Within DFT (PBEsol), Cu substituting for Sc at the coincidence interface of Al3Sc(111) with N-terminated WC-type TaN(0001) (one solute atom per 0.87 nm², matched at 1:4 surface cells, rotated by 0°, TaN strained by -1.6% and -1.6%) (remark: not checked against measurements; an idealized interface, with no sites tried inside the TaN) is found to have an E_seg at the most stable segregation site, relative to a substitutional site in bulk Al3Sc (negative if bound) of -0.32 eV.